Simulation summary

When ScAlSe₃ [No. 160] is calculated with r2SCAN+rVV10, the modulus of rigidity is 24 GPa and the Young modulus is 60 GPa. We ran r2SCAN meta-GGA on Ca₂Si (dicalcium silicide) [No. 225] and found that its modulus of rigidity is 27 GPa and its Young modulus is 66 GPa. When RbNaSn2Sb2 [P3m1] is calculated with r2SCAN+rVV10, the modulus of rigidity is 16 GPa and the Young modulus is 39 GPa. When TaWC₂ [No. 123] is calculated with r2SCAN meta-GGA, the modulus of rigidity is 214 GPa and the Young modulus is 536 GPa.